BEEF-vdW predicts that W10O29 (space group P2/m, no. 10) has a spin moment of W of 0.00 μB. rev-vdW-DF2 predicts that WTe2 (space group Pmn2_1, no. 31) has a spin moment of W of 0.00 μB. AM05 predicts that WCl4 (space group C2/m, no. 12) has a spin moment of W of 0.00 μB. r2SCAN+rVV10 predicts that W18O49 (space group P2/m, no. 10) has a spin moment of W of 0.00 μB.